According to DD-PBE0, nitrogen substituting for oxygen in amorphous indium gallium zinc oxide (In:Ga:Zn = 4:2:3) (averaged over sites, Fermi level at EC, chemical potentials from ½N2 and ½O2) (remark: a learned potential made the glass; not checked against measurements, and a related check on crystals missed; a single hole may be bound too weakly) has a formation energy (charge 0) of 4.71 eV. According to r²SCAN with half a core hole, an O atom (neighbours In at 2.06 Å (which has 5 O), In at 2.26 Å (6 O), In at 2.33 Å (6 O), In at 2.37 Å (6 O)) in amorphous In2O3 (defect-free, quenched sample 3, 1 eV broadening, energy scale calibrated to ZnO's measured peak) (remark: such values missed their lab check; a learned potential made the glass) has an onset of the O K-edge absorption (where the cross-section reaches 0.25 Mb) of 531.24 eV, a centroid of the O K-edge absorption (over 528 to 548 eV) of 538.12 eV, a peak energy of the O K-edge absorption (1st of 3 peaks) of 533.3 eV, a peak energy of the O K-edge absorption (2nd of 3 peaks) of 537.5 eV and a peak energy of the O K-edge absorption (3rd of 3 peaks) of 544.8 eV. According to RPBE, the migration of a substitutional Zn impurity atom into a neighboring V_Ru in ruthenium metal (space group P63/mmc) (2.7 Å hop along (1, 1, 0) in fractional coordinates) (remark: not checked against measurements) has an energy barrier of 0.80 eV. According to PBE0-D3(BJ), gaseous AlMe2(NHtBu) has a Al-C distance (centre to ligand) of 1.956 Å, a Al-N distance (centre to ligand) of 1.779 Å, an intrinsic atomic orbital charge on the central Al of 1.13 e and a Bader charge on the central Al of 2.33 e. At the RPBE//r²SCAN+rVV10 level, the removal of one surface atom as GeCl4(g) on initially bare Si0.5Ge0.5(100), with buckled dimers (p(2×2)), after adsorbing 3.3 HCl per nm² (1.23 nm² cell) (remark: not checked against measurements; an upper bound; one random arrangement of the alloy) shows a removal energy (at the easiest site found, with any ligands taken from the surface) of 6.62 eV. At the detailed balance with unit sticking on r²SCAN+rVV10//rev-vdW-DF2 level, adsorbed MoOI2 on Mo(111) (remark: the same calculation in rev-vdW-DF2 missed its lab check on binding energies; a bond is so stretched that an adsorbate may be little more than its pieces) shows a log10 of the desorption rate constant in s⁻¹ (200 °C) of -62.5, a log10 of the desorption rate constant in s⁻¹ (300 °C) of -48.3 and a log10 of the desorption rate constant in s⁻¹ (400 °C) of -38.4. At the PBE0-D3(BJ)//ωB97X-D3(BJ) level, dissociative electron attachment to gas-phase SeOF3 yielding F⁻ and SeOF2 (remark: not checked against measurements) shows a thermochemical threshold energy at 0 K of -2.28 eV. At the transition-state theory on PBE0-D3(BJ) level, the gas-phase reaction ZnMe(iBu) → ZnHMe + Me2C=CH2 (remark: not checked against measurements) shows a log10 of the high-pressure rate constant in s⁻¹ (200 °C) of -6.5, a log10 of the high-pressure rate constant in s⁻¹ (300 °C) of -3.0 and a log10 of the high-pressure rate constant in s⁻¹ (400 °C) of -0.6. At the rev-vdW-DF2//r²SCAN+rVV10 level, the reaction [C4H9S]* + Hf(NMe2)4 → NMe2* + [C4H9S]Hf(NMe2)3 (Hf(NMe2)4 = tetrakis(dimethylamido)hafnium) at a full inhibitor layer of butanethiol (bound by BuSH + OH* → C4H9S* + H2O; 3.3 per nm²), less one molecule per cell, on a-HfO2 with a surface OH coverage of 6.7 per nm² (A = 1.19 nm² per cell) (remark: not checked against measurements; one patch of a glass that a learned potential made; other bonds change too) shows a reaction energy (from the separated reactants to the separated products) of 0.37 eV. According to LAK on r²SCAN geometries, a Ga atom (neighbours O at 1.81, 1.85, 1.90 and 1.90 Å; nearest metal In at 2.95 Å; 3.76 Å from the defect) at an O vacancy (charge +2; the missing O was bonded to 2 In and 2 Ga; nearest metals In at 2.2 Å, Ga at 2.2 Å, Ga at 2.3 Å, In at 2.4 Å and In at 3.0 Å) in amorphous indium gallium zinc oxide with an atomic ratio of In:Ga:Zn = 3:2:1 (remark: such values missed their lab check; a learned potential made the glass; includes a lasting rearrangement of the glass) has a quadrupole coupling C_Q of ⁷¹Ga of 19.2 MHz and a field-gradient asymmetry η of 0.29. At the LAK on r²SCAN geometries level, an O atom (bonded to 2 Ga and 1 Zn at 1.84 to 1.92 Å) in low-density amorphous structure of InGaZnO4 at 5.24 grams per cubic centimetre (pristine, quenched model 4) (remark: such values missed their lab check; a learned potential made the glass) shows a quadrupole coupling C_Q of ¹⁷O of 4.93 MHz. At the CCSD(T)//PBE0-D3(BJ) level, the gas-phase reaction Al(C2H5)2F → AlH(C2H5)F + C2H4 (remark: the same calculation in ωB97M-V missed its lab check on main-group barriers) shows an activation enthalpy at 298 K (one step) of 145.7 kJ/mol. At the r²SCAN ΔSCF on r²SCAN+rVV10 geometries level, a Hf atom (in C6H15HfO3; bonded to 3 O, and to 2 O of the surface) of the adsorbed product of the step O-Hf(OiPr)3* + H2O → O-Hf(OH)(OiPr)2* + iPrOH (earlier: Hf(OiPr)4 monomer binds at O-H and loses OiPr as iPrOH) on hydroxylated α-cristobalite SiO2(101) (single silanols, 4.9 OH/nm²) (coverage = 0.61/nm2) (remark: its lab check passed, but had no case like this; its calibration, in a metal, may not carry over; the product may have lower forms; less sure for a transition metal in a compound) shows a core-level Hf 4f7/2 binding energy (from the vacuum level of the adsorbate-free surface, calibrated to one measured line) of 22.23 eV. At the hybrid DFT (HSE06) level, the •Si≡N3 defect near the interface of Si3N4 on polar-face Al0.25Ga0.75N (5.1 Å into the amorphous Si3N4 from interface 2, the N face, (000-1), of Al0.25Ga0.75N against Si3N4, total charge 0, reaction: Si• + H2 → Si-H + H) (remark: one path at one site in one model; not checked against measurements) shows a forward barrier of 0.45 eV, a reverse barrier of 0.13 eV and a reaction energy (final less initial state) of 0.32 eV. At the r²SCAN ΔSCF on HSE06 geometries level, an O atom (bonded to 2 Al at 1.73 to 1.78 Å and 1 Zn at 2.10 Å; 2.6 Å from the defect's centre; 0.2 Å into the amorphous InGaZn4O7 from the interface) at C on O's site with added H (charge -1; 1.6 Å into the amorphous InGaZn4O7 from the interface) in a stack of amorphous InGaZn4O7 capped with amorphous Al2O3 (remark: atoms' shifts narrowly missed their lab check; one small model of the interface; a lower structure may be missing) shows a core-level O 1s binding-energy shift (relative to the mean line inside the amorphous InGaZn4O7 without the defect) of -0.29 eV. According to harmonic transition-state theory on r²SCAN+rVV10//rev-vdW-DF2, the reaction Ti(CH3CH(CH3)O)3(NH3)* → Ti(CH3CH(CH3)O)3* + NH3* on N/Ti-terminated TiN(100) (remark: the same calculation in rev-vdW-DF2 missed its lab check on barriers; the saddle is mainly another motion than the bond's breaking) has a log10 of the forward rate constant in s⁻¹ (200 °C) of 10.0, a log10 of the forward rate constant in s⁻¹ (300 °C) of 10.6, a log10 of the forward rate constant in s⁻¹ (400 °C) of 10.9 and a log10 of the backward rate constant in s⁻¹ (300 °C, per site at unit coverages) of 10.6.